Simulation summary

According to PBEsol, ScInO3 [P6_3/mmc] (under biaxial strain of +1.5% in the (10-10) plane) has a total energy per atom referenced to zero strain of 3.557 meV atom⁻¹ and an average in-plane normal stress (+ tensile, − compressive) of 3.154 GPa.
At the PBE level, MgRu6As2P2 [Amm2] shows a calculated bandgap energy of 0.00 eV.
At the PW91 level, Fe3TlS3 [P63/m] (remark: doubtful: it includes the strain energy of another functional's geometry) shows a formation enthalpy of -0.38 eV per atom.
At the PW91 level, GeSi2O6 [C222] (at 12 GPa) shows a conduction-band effective mass of 0.57 m₀.
At the MACE-MPA-0 (machine-learned potential) level, CrP (chromium monophosphide) [P-6m2] shows a relative total energy (Pnma phase taken as zero) of 114.6 meV atom⁻¹.
At the PET-OMAD-S (machine-learned potential) level, GeSc2Se2Te2 [Imm2] shows a mean atomic volume of 25.4 Å^3/atom.
According to LDA, GeSnO4 [Cmmm] (uniaxial strain ∥ [010]: +3%, transverse dimensions constant) (remark: doubtful: the pseudopotential, basis or grid may have caused an error) has a minimum optical phonon frequency ω_min at the Γ point (imaginary modes negative) of 112.5 cm⁻¹.
According to LDA, TaGe [P6_3/mmc] (4.5 GPa) has a DOS(EF) of 0.472 states/eV per atom.